Simulation summary

At the GFN1-xTB (tight binding) level, SnGeSi5C5 (Cm, No. 8) (+1% biaxial strain in the (001) plane) shows an electronic DOS in a window of about ±0.4 eV centered on the Fermi energy of 0.186 states/eV per atom.
At the PBEsol level, K3NaCrCl6 (R-3m) (at 8 GPa) shows an electronic DOS in a window of about ±0.4 eV centered on the Fermi energy of 0.198 states/eV per atom, a spin polarization near E_F of 99.97 % and a largest atomic spin magnetic moment of 3.553 μB.
At the LDA level, Ge7C (C2/m, No. 12) shows an electronic DOS in a window of about ±0.4 eV centered on the Fermi energy of 0.094 states/eV per atom.
At the r2SCAN level, MnFe2CoNi8 (Pmm2, No. 25) (+1.6% biaxial strain in the (010) plane) shows an electronic DOS in a window of about ±0.4 eV centered on the Fermi energy of 0.577 states/eV per atom, a spin polarization near E_F of -43.15 % and a largest atomic spin magnetic moment of 3.645 μB.
At the PBE level, Hf2PtNiSi2 (P21/m) (on the lattice of Ti2PtNiSi2) shows an electronic DOS in a window of about ±0.4 eV centered on the Fermi energy of 0.310 states/eV per atom.
At the PBE level, HfTa8AlC6 (P-6m2, No. 187) shows an electronic DOS in a window of about ±0.4 eV centered on the Fermi energy of 0.406 states/eV per atom.
At the PBEsol level, NbO2 (Pbca, No. 61) (+2% biaxial strain in the (001) plane) shows an electronic DOS in a window of about ±0.4 eV centered on the Fermi energy of 0.577 states/eV per atom.
At the LDA level, Sn2SSe3 (P-3m1, No. 164) (on the lattice of Mo2SSe3) (remark: doubtful) shows an electronic DOS in a window of about ±0.4 eV centered on the Fermi energy of 0.588 states/eV per atom.
According to LDA, GaGe11 (Cm, No. 8) (remark: doubtful) has an electronic DOS in a window of about ±0.4 eV centered on the Fermi energy of 0.376 states/eV per atom.
At the optB88-vdW level, RhCu3Al8 (C2) (+1.2% biaxial strain in the (001) plane) shows an electronic DOS in a window of about ±0.4 eV centered on the Fermi energy of 0.361 states/eV per atom.
At the r2SCAN level, TaTi3Si8 (Pmm2, No. 25) shows an electronic DOS in a window of about ±0.4 eV centered on the Fermi energy of 0.301 states/eV per atom.
At the LDA level, Fe3Co4PtPd4 (Pmm2, No. 25) (on the lattice of Fe3Co4PtNi4) shows an electronic DOS in a window of about ±0.4 eV centered on the Fermi energy of 1.119 states/eV per atom, a spin polarization near E_F of 0.14 % and a largest atomic spin magnetic moment of 2.571 μB.
At the PBEsol level, CrPtO2 (C2/m) (+2% biaxial strain in the (010) plane) (remark: doubtful: the average over energy may be far from the value at the Fermi level itself, and can even change the other way) shows an electronic DOS in a window of about ±0.4 eV centered on the Fermi energy of 0.217 states/eV per atom.
According to SCAN, HfTa3O8 (Immm) (at 3 GPa) has an electronic DOS in a window of about ±0.4 eV centered on the Fermi energy of 0.303 states/eV per atom.
According to r2SCAN, PbSi5Ge6 (P3m1, No. 156) has an electronic DOS in a window of about ±0.4 eV centered on the Fermi energy of 0.117 states/eV per atom.
According to r²SCAN+rVV10, Ta2Mo2SeTe7 (Pm, No. 6) has an electronic DOS in a window of about ±0.4 eV centered on the Fermi energy of 0.419 states/eV per atom.
At the AM05 level, MnAu (Pm-3m, No. 221) shows an electronic DOS in a window of about ±0.4 eV centered on the Fermi energy of 0.588 states/eV per atom and a largest atomic spin magnetic moment of 3.739 μB. Experiment gives MnAu (phase not stated) an ordered moment of 4.6 μB (for Mn, neutron diffraction).
According to LDA, Si3C2Ge (Cm, No. 8) (+1.5% biaxial strain in the (001) plane) has an electronic DOS in a window of about ±0.4 eV centered on the Fermi energy of 0.117 states/eV per atom.
At the PW91 level, filled skutterudite LaFe4Sb12 (+2.25% biaxial strain in the (111) plane) shows an electronic DOS in a window of about ±0.4 eV centered on the Fermi energy of 0.370 states/eV per atom.
At the PBEsol level, TiTa2NbO8 (Immm) (+3% uniaxial strain along [100]) shows an electronic DOS in a window of about ±0.4 eV centered on the Fermi energy of 0.592 states/eV per atom, a strain energy of 6.306 meV per atom and a σ (uniaxial, tension positive) of 6.049 GPa.
At the PBEsol level, MnFe2Pd3Ni6 (Pm, No. 6) (-0.75% uniaxial strain along [001]) shows an electronic DOS in a window of about ±0.4 eV centered on the Fermi energy of 0.777 states/eV per atom, a spin polarization near E_F of -40.27 %, a largest atomic spin magnetic moment of 3.434 μB, a strain energy of 0.436 meV per atom and a σ (uniaxial, tension positive) of -1.563 GPa.
According to TPSS, Sn7Ge2Si7 (P3m1, No. 156) (at 4 GPa) has an electronic DOS in a window of about ±0.4 eV centered on the Fermi energy of 0.163 states/eV per atom.
At the r2SCAN level, Zr4GeSb7 (Pm) (+1.6% biaxial strain in the (001) plane) shows an electronic DOS in a window of about ±0.4 eV centered on the Fermi energy of 0.291 states/eV per atom, a strain energy of 7.127 meV per atom and a mean in-plane normal stress in the tension-positive convention of 2.948 GPa.
According to PBE, Si8C7Ge (Pm, No. 6) (-1.2% uniaxial strain along [001]) has an electronic DOS in a window of about ±0.4 eV centered on the Fermi energy of 0.075 states/eV per atom, a strain energy of 2.227 meV per atom and a σ (uniaxial, tension positive) of -4.634 GPa.